Calculations on gaseous ZnMe(SH) (name: methyl(sulfanyl)zinc) with G0W0@ωB97X-D3(BJ)//ωB97X-D3(BJ) (remark: not checked against measurements) yield a binding energy of occupied level 8 (counted from the highest, with levels of like energy grouped) of 22.0 eV and a binding energy of occupied level 9 (counted from the highest, with levels of like energy grouped) of 22.1 eV.

With G0W0@ωB97X-D3(BJ)//ωB97X-D3(BJ), we obtain for gaseous Al(OH)(Me-amd)2 (name: bis(N,N'-dimethylacetamidinato)(hydroxo)aluminium) (remark: not checked against measurements) a binding energy of occupied level 8 (counted from the highest, with levels of like energy grouped) of 13.5 eV, a binding energy of occupied level 9 (counted from the highest, with levels of like energy grouped) of 14.0 eV, a binding energy of occupied level 10 (counted from the highest, with levels of like energy grouped) of 14.3 eV, a binding energy of occupied level 11 (counted from the highest, with levels of like energy grouped) of 14.6 eV, a binding energy of occupied level 12 (counted from the highest, with levels of like energy grouped) of 14.6 eV and a binding energy of occupied level 13 (counted from the highest, with levels of like energy grouped) of 14.9 eV.

Calculations on gaseous AlMe2(CH2SiMe3) (name: dimethyl(trimethylsilylmethyl)aluminium) with G0W0@ωB97X-D3(BJ)//ωB97X-D3(BJ) (remark: not checked against measurements) yield a binding energy of occupied level 8 (counted from the highest, with levels of like energy grouped) of 14.1 eV, a binding energy of occupied level 9 (counted from the highest, with levels of like energy grouped) of 14.5 eV, a binding energy of occupied level 10 (counted from the highest, with levels of like energy grouped) of 14.7 eV, a binding energy of occupied level 11 (counted from the highest, with levels of like energy grouped) of 15.5 eV, a binding energy of occupied level 12 (counted from the highest, with levels of like energy grouped) of 21.0 eV and a binding energy of occupied level 13 (counted from the highest, with levels of like energy grouped) of 21.8 eV.

With G0W0@ωB97X-D3(BJ)//ωB97X-D3(BJ), we obtain for gaseous AlCl3(PMe3) (name: trichloro(trimethylphosphine)aluminium) (remark: not checked against measurements) a binding energy of occupied level 8 (counted from the highest, with levels of like energy grouped) of 14.7 eV, a binding energy of occupied level 9 (counted from the highest, with levels of like energy grouped) of 14.9 eV, a binding energy of occupied level 10 (counted from the highest, with levels of like energy grouped) of 15.4 eV, a binding energy of occupied level 11 (counted from the highest, with levels of like energy grouped) of 16.1 eV, a binding energy of occupied level 12 (counted from the highest, with levels of like energy grouped) of 16.5 eV and a binding energy of occupied level 13 (counted from the highest, with levels of like energy grouped) of 19.1 eV.

With G0W0@ωB97X-D3(BJ)//ωB97X-D3(BJ), we obtain for gaseous GaCl2(iPr-amd) (name: dichloro(N,N'-diisopropylacetamidinato)gallium) (remark: not checked against measurements) a binding energy of occupied level 8 (counted from the highest, with levels of like energy grouped) of 12.7 eV, a binding energy of occupied level 9 (counted from the highest, with levels of like energy grouped) of 12.9 eV, a binding energy of occupied level 10 (counted from the highest, with levels of like energy grouped) of 13.3 eV, a binding energy of occupied level 11 (counted from the highest, with levels of like energy grouped) of 14.0 eV, a binding energy of occupied level 12 (counted from the highest, with levels of like energy grouped) of 14.6 eV and a binding energy of occupied level 13 (counted from the highest, with levels of like energy grouped) of 15.2 eV.

Calculations on gaseous SnH(OMe)3 (name: hydridotrimethoxotin) with G0W0@ωB97X-D3(BJ)//ωB97X-D3(BJ) (remark: not checked against measurements) yield a binding energy of occupied level 8 (counted from the highest, with levels of like energy grouped) of 15.8 eV, a binding energy of occupied level 9 (counted from the highest, with levels of like energy grouped) of 17.7 eV, a binding energy of occupied level 10 (counted from the highest, with levels of like energy grouped) of 22.1 eV and a binding energy of occupied level 11 (counted from the highest, with levels of like energy grouped) of 30.3 eV.

With G0W0@ωB97X-D3(BJ)//ωB97X-D3(BJ), we obtain for gaseous AlCl3(py) (name: trichloro(pyridine)aluminium) (remark: not checked against measurements) a binding energy of occupied level 8 (counted from the highest, with levels of like energy grouped) of 13.0 eV, a binding energy of occupied level 9 (counted from the highest, with levels of like energy grouped) of 14.5 eV, a binding energy of occupied level 10 (counted from the highest, with levels of like energy grouped) of 14.5 eV, a binding energy of occupied level 11 (counted from the highest, with levels of like energy grouped) of 15.4 eV, a binding energy of occupied level 12 (counted from the highest, with levels of like energy grouped) of 16.4 eV and a binding energy of occupied level 13 (counted from the highest, with levels of like energy grouped) of 17.5 eV.

With G0W0@ωB97X-D3(BJ)//ωB97X-D3(BJ), we obtain for gaseous SbHCl2 (name: dichlorohydridoantimony) (remark: not checked against measurements) a binding energy of occupied level 8 (counted from the highest, with levels of like energy grouped) of 24.9 eV and a binding energy of occupied level 9 (counted from the highest, with levels of like energy grouped) of 25.6 eV.

With G0W0@ωB97X-D3(BJ)//ωB97X-D3(BJ), we obtain for gaseous SbCl3(PH3) (name: trichloro(phosphine)antimony) (remark: not checked against measurements) a binding energy of occupied level 8 (counted from the highest, with levels of like energy grouped) of 14.4 eV, a binding energy of occupied level 9 (counted from the highest, with levels of like energy grouped) of 14.4 eV, a binding energy of occupied level 10 (counted from the highest, with levels of like energy grouped) of 18.1 eV, a binding energy of occupied level 11 (counted from the highest, with levels of like energy grouped) of 21.5 eV, a binding energy of occupied level 12 (counted from the highest, with levels of like energy grouped) of 24.6 eV and a binding energy of occupied level 13 (counted from the highest, with levels of like energy grouped) of 25.7 eV.

With G0W0@ωB97X-D3(BJ)//ωB97X-D3(BJ), we obtain for gaseous GaF2(OH) (name: difluoro(hydroxo)gallium) (remark: not checked against measurements) a binding energy of occupied level 8 (counted from the highest, with levels of like energy grouped) of 28.4 eV, a binding energy of occupied level 9 (counted from the highest, with levels of like energy grouped) of 28.7 eV, a binding energy of occupied level 10 (counted from the highest, with levels of like energy grouped) of 32.0 eV and a binding energy of occupied level 11 (counted from the highest, with levels of like energy grouped) of 36.3 eV.

With G0W0@ωB97X-D3(BJ)//ωB97X-D3(BJ), we obtain for gaseous InMe2(vinyl) (name: dimethyl(vinyl)indium) (remark: not checked against measurements) a binding energy of occupied level 8 (counted from the highest, with levels of like energy grouped) of 21.5 eV, a binding energy of occupied level 9 (counted from the highest, with levels of like energy grouped) of 23.5 eV, a binding energy of occupied level 10 (counted from the highest, with levels of like energy grouped) of 23.8 eV, a binding energy of occupied level 11 (counted from the highest, with levels of like energy grouped) of 24.0 eV and a binding energy of occupied level 12 (counted from the highest, with levels of like energy grouped) of 24.1 eV.

Calculations on gaseous SnF4(thf) (name: tetrafluoro(tetrahydrofuran)tin) with G0W0@ωB97X-D3(BJ)//ωB97X-D3(BJ) (remark: not checked against measurements) yield a binding energy of occupied level 8 (counted from the highest, with levels of like energy grouped) of 14.8 eV, a binding energy of occupied level 9 (counted from the highest, with levels of like energy grouped) of 15.4 eV, a binding energy of occupied level 10 (counted from the highest, with levels of like energy grouped) of 15.9 eV, a binding energy of occupied level 11 (counted from the highest, with levels of like energy grouped) of 15.9 eV, a binding energy of occupied level 12 (counted from the highest, with levels of like energy grouped) of 16.4 eV and a binding energy of occupied level 13 (counted from the highest, with levels of like energy grouped) of 16.5 eV.